orthorhombic Ag3LiSr4 (Pmm2, No. 25) by r2SCAN => plasma frequency 3.56 eV, rms Fermi velocity 5.02 ×10⁵ m/s, resistivity times mean free path 21.2 ×10⁻¹⁶ Ω m², lowest plasma frequency 2.87 eV, highest plasma frequency 4.15 eV, resistivity times mean free path along best axis 16.2 ×10⁻¹⁶ Ω m²
hexagonal Al3MgZr5 (P63/mcm, No. 193) by r2SCAN => plasma frequency 3.07 eV, rms Fermi velocity 3.04 ×10⁵ m/s, resistivity times mean free path 16.8 ×10⁻¹⁶ Ω m², lowest plasma frequency 2.14 eV, highest plasma frequency 4.36 eV, resistivity times mean free path along best axis 8.55 ×10⁻¹⁶ Ω m²
BaPtTe (P-6m2) by r2SCAN+rVV10 => plasma frequency 1.39 eV, rms Fermi velocity 6.50 ×10⁵ m/s, resistivity times mean free path 176 ×10⁻¹⁶ Ω m², lowest plasma frequency 0.60 eV, highest plasma frequency 1.65 eV, resistivity times mean free path along best axis 128 ×10⁻¹⁶ Ω m²
orthorhombic Cu2Ge3Sr3 (Cmcm, No. 63) by r2SCAN => plasma frequency 2.51 eV, rms Fermi velocity 3.28 ×10⁵ m/s, resistivity times mean free path 28.4 ×10⁻¹⁶ Ω m², lowest plasma frequency 1.30 eV, highest plasma frequency 3.59 eV, resistivity times mean free path along best axis 16.3 ×10⁻¹⁶ Ω m²
cubic Cu3LiMnSe4 (P-43m, No. 215) by r2SCAN => plasma frequency 2.02 eV, rms Fermi velocity 2.73 ×10⁵ m/s, resistivity times mean free path 36.3 ×10⁻¹⁶ Ω m², spin polarisation of current 100 %
cubic AuCu4Tb (F-43m, No. 216) by r2SCAN => plasma frequency 3.31 eV, rms Fermi velocity 3.54 ×10⁵ m/s, resistivity times mean free path 19.2 ×10⁻¹⁶ Ω m²
hexagonal LaMg6Y (P-6m2, No. 187) by r2SCAN => plasma frequency 2.50 eV, rms Fermi velocity 2.63 ×10⁵ m/s, resistivity times mean free path 22.9 ×10⁻¹⁶ Ω m², lowest plasma frequency 2.46 eV, highest plasma frequency 2.52 eV, resistivity times mean free path along best axis 22.6 ×10⁻¹⁶ Ω m²
orthorhombic Ac2RhSi3 (Fmmm, No. 69) by r2SCAN => plasma frequency 1.95 eV, rms Fermi velocity 3.55 ×10⁵ m/s, resistivity times mean free path 50.0 ×10⁻¹⁶ Ω m², lowest plasma frequency 1.64 eV, highest plasma frequency 2.28 eV, resistivity times mean free path along best axis 39.6 ×10⁻¹⁶ Ω m²
monoclinic GeIn2Te4Y (P2/m, No. 10) by r2SCAN+rVV10 => plasma frequency 2.20 eV, rms Fermi velocity 3.79 ×10⁵ m/s, resistivity times mean free path 43.0 ×10⁻¹⁶ Ω m², lowest plasma frequency 1.78 eV, highest plasma frequency 2.51 eV, resistivity times mean free path along best axis 36.0 ×10⁻¹⁶ Ω m²
cubic InMg3Se4 (P-43m, No. 215) by r2SCAN+rVV10 => plasma frequency 2.30 eV, rms Fermi velocity 4.40 ×10⁵ m/s, resistivity times mean free path 41.4 ×10⁻¹⁶ Ω m²
cubic CoRuScSi (F-43m, No. 216) by r2SCAN => plasma frequency 1.03 eV, rms Fermi velocity 2.95 ×10⁵ m/s, resistivity times mean free path 164 ×10⁻¹⁶ Ω m²
tetragonal Ca2OSc2Sn2 (I4/mmm, No. 139) by r2SCAN => plasma frequency 1.53 eV, rms Fermi velocity 4.47 ×10⁵ m/s, resistivity times mean free path 109 ×10⁻¹⁶ Ω m², lowest plasma frequency 1.18 eV, highest plasma frequency 1.69 eV, resistivity times mean free path along best axis 91.4 ×10⁻¹⁶ Ω m²
Ca3Ga2Sn4 (C2/m) by r2SCAN => plasma frequency 3.14 eV, rms Fermi velocity 5.31 ×10⁵ m/s, resistivity times mean free path 27.8 ×10⁻¹⁶ Ω m², lowest plasma frequency 2.28 eV, highest plasma frequency 3.97 eV, resistivity times mean free path along best axis 18.0 ×10⁻¹⁶ Ω m²
cubic AuCu2Pd (Fm-3m, No. 225) by r2SCAN => plasma frequency 6.64 eV, rms Fermi velocity 8.90 ×10⁵ m/s, resistivity times mean free path 10.3 ×10⁻¹⁶ Ω m²
tetragonal AlAs3Ca2Pt7 (I-4m2, No. 119) by r2SCAN => plasma frequency 2.27 eV, rms Fermi velocity 3.32 ×10⁵ m/s, resistivity times mean free path 35.6 ×10⁻¹⁶ Ω m², lowest plasma frequency 1.47 eV, highest plasma frequency 2.58 eV, resistivity times mean free path along best axis 26.9 ×10⁻¹⁶ Ω m²
Ti5MnSb2 (I4/mcm) by r2SCAN => plasma frequency 2.63 eV, rms Fermi velocity 2.27 ×10⁵ m/s, resistivity times mean free path 18.4 ×10⁻¹⁶ Ω m², lowest plasma frequency 1.93 eV, highest plasma frequency 3.65 eV, resistivity times mean free path along best axis 10.1 ×10⁻¹⁶ Ω m²